Simulation summary

LAK on r2SCAN geometries run on InGaZnO₄ (amorphous), O atom (bonded to 2 In and 1 Ga; 3.40 Å from the defect) at interstitial H (charge +1; as a hydroxyl; nearest metals Ga at 2.4 Å, Zn at 2.5 Å, In at 2.7 Å, Ga at 2.8 Å and In at 3.1 Å) (remark: such values missed their lab check; a learned potential made the glass) finished: quadrupole coupling C_Q of ¹⁷O = 4.85 MHz
HSE06 on r2SCAN geometries run on amorphous In-Ga-Zn oxide (In:Ga:Zn = 1:3:6), O atom (bonded to 1 In, 1 Ga and 1 Zn; 3.33 Å from the defect) at interstitial H (charge +1; as a hydroxyl; nearest metals Ga at 2.4 Å, Zn at 2.6 Å, Zn at 2.7 Å, Zn at 2.8 Å and Ga at 3.2 Å) (remark: such values missed their lab check; a learned potential made the glass) finished: quadrupole coupling C_Q of ¹⁷O = 3.91 MHz
HSE06 on r2SCAN geometries run on amorphous multicomponent oxide with In, Ga and Zn cations in a mole ratio of 2:2:1, O atom (bonded to 1 In, 1 Ga and 1 Zn at 1.83 to 2.11 Å), pristine, quenched model 8 (remark: such values missed their lab check; a learned potential made the glass) finished: quadrupole coupling C_Q of ¹⁷O = 3.37 MHz
r2SCAN with semicore states run on amorphous In-Zn oxide (In:Zn = 1:2), O atom (bonded to 1 In and 3 Zn at 1.94 to 2.17 Å), defect-free, quenched sample 2 (remark: such values missed their lab check; a learned potential made the glass) finished: quadrupole coupling C_Q of ¹⁷O = 1.52 MHz
r2SCAN run on amorphous In2O3, O atom (bonded to 3 In at 2.02 to 2.06 Å), defect-free, quenched sample 2 (remark: such values missed their lab check; a learned potential made the glass) finished: quadrupole coupling C_Q of ¹⁷O = 5.49 MHz, field-gradient asymmetry η = 0.16
LAK on r2SCAN geometries run on amorphous multicomponent oxide with In, Ga and Zn cations in a mole ratio of 1:3:2, O atom (bonded to 2 Ga and 1 Zn; 3.70 Å from the defect) at interstitial H (charge +1; as a hydroxyl; nearest metals Zn at 2.5 Å, In at 2.5 Å, Ga at 2.5 Å, Zn at 2.6 Å and In at 2.7 Å) (remark: such values missed their lab check; a learned potential made the glass) finished: quadrupole coupling C_Q of ¹⁷O = 4.88 MHz
HSE06 on r2SCAN geometries run on amorphous In-Ga-Zn oxide (In:Ga:Zn = 1:1:2), O atom (bonded to 1 In and 3 Zn; 3.26 Å from the defect) at an O vacancy holding one H (charge -1; as H on metal; the missing O was bonded to 1 In, 1 Ga and 2 Zn; nearest metals In at 1.7 Å, In at 2.1 Å, Zn at 2.2 Å, Ga at 2.7 Å and Zn at 3.2 Å) (remark: such values missed their lab check; a learned potential made the glass; metals trap two of the electrons, and in HSE06 such forms are almost never as stable as charge +1; includes a lasting rearrangement of the glass) finished: quadrupole coupling C_Q of ¹⁷O = -0.91 MHz
r2SCAN run on amorphous Ga-Zn-O with Ga:Zn = 2:1, O atom (bonded to 2 Ga and 2 Zn at 1.88 to 2.23 Å), pristine, quenched model 1 (remark: such values missed their lab check; a learned potential made the glass) finished: quadrupole coupling C_Q of ¹⁷O = -2.94 MHz, field-gradient asymmetry η = 0.28
LAK on r2SCAN geometries run on amorphous multicomponent oxide with In, Ga and Zn cations in a mole ratio of 2:1:1, O atom (bonded to 2 In and 1 Ga at 1.80 to 2.20 Å), pristine, quenched model 2 (remark: such values missed their lab check; a learned potential made the glass) finished: quadrupole coupling C_Q of ¹⁷O = 4.34 MHz
HSE06 on r2SCAN geometries run on amorphous In-Ga-O with In:Ga = 2:1, O atom (bonded to 2 In and 2 Ga; 2.64 Å from the defect) at an O vacancy (charge +2; the missing O was bonded to 3 In and 1 Ga; nearest metals Ga at 2.1 Å, In at 2.2 Å, In at 2.6 Å, In at 2.6 Å and Ga at 3.3 Å) (remark: such values missed their lab check; a learned potential made the glass) finished: quadrupole coupling C_Q of ¹⁷O = 2.08 MHz
LAK on r2SCAN geometries run on amorphous In-Zn-O with In:Zn = 1:3, O atom (bonded to 4 Zn; 2.57 Å from the defect) at an O vacancy (charge +2; the missing O was bonded to 4 Zn; nearest metals Zn at 2.4 Å, Zn at 2.5 Å, Zn at 2.5 Å, Zn at 2.6 Å and Zn at 2.8 Å) (remark: such values missed their lab check; a learned potential made the glass; the sign means little, as η is near 1) finished: quadrupole coupling C_Q of ¹⁷O = 2.30 MHz
r2SCAN run on amorphous In-Ga-O with In:Ga = 1:1, O atom (bonded to 1 In and 2 Ga; 3.72 Å from the defect) at interstitial H (charge -1; as a hydroxyl; nearest metals Ga at 2.5 Å, In at 2.6 Å, Ga at 2.8 Å, In at 3.2 Å and In at 3.3 Å) (remark: such values missed their lab check; a learned potential made the glass; metals trap two of the electrons, and in HSE06 such forms are almost never as stable as charge +1) finished: quadrupole coupling C_Q of ¹⁷O = 5.85 MHz, field-gradient asymmetry η = 0.50
r2SCAN run on amorphous multicomponent oxide with In, Ga and Zn cations in a mole ratio of 4:2:3, O atom (bonded to 2 In and 1 Zn; 2.51 Å from the defect) at an O vacancy (charge +2; the missing O was bonded to 2 In and 2 Ga; nearest metals Ga at 2.3 Å, In at 2.3 Å, Ga at 2.6 Å, In at 2.6 Å and In at 3.4 Å) (remark: such values missed their lab check; a learned potential made the glass) finished: quadrupole coupling C_Q of ¹⁷O = 6.62 MHz, field-gradient asymmetry η = 0.26
r2SCAN run on amorphous multicomponent oxide with In, Ga and Zn cations in a mole ratio of 5:1:6, O atom (bonded to 2 In, 1 Ga and 1 Zn at 1.83 to 2.43 Å), pristine, quenched model 2 (remark: such values missed their lab check; a learned potential made the glass) finished: quadrupole coupling C_Q of ¹⁷O = 3.57 MHz, field-gradient asymmetry η = 0.35